formula, system, theory, remark, shortest bond length Mo-Mo [Å], longest bond length Mo-Mo [Å], bond length Mo-C (to the adsorbate) [Å]
bare Mo(110), "surface Mo atom (bonded to 10 Mo, and to C of the adsorbate; level with the adsorbate-free surface's top heavy atom; one of 2 alike) beside the adsorbed product of the step ZnEt2 → ZnEt* + Et*, coverage 0.89 per nm²", r2SCAN+rVV10, the product may have lower forms, 2.66, 3.15, 2.47